DFT results

When Al₅Cu₃Ni₂ (010) (Cm) (4.0 Å thin film) is calculated with r2SCAN, the work function is 4.62 eV.
We ran r²SCAN+D3(BJ)-ATM on Al₇Ga (11-20) (R-3m) (4.1 Å thin film) and found that its work function is 4.25 eV.
When pyrite-type CuSe₂ (001) (12.1 Å thin film) is calculated with PBEsol, the work function is 5.00 eV.
We ran AM05 on the (10-11) surface of Ba2N (R-3m) (10.1 Å film) and found that its work function is 0.20 eV.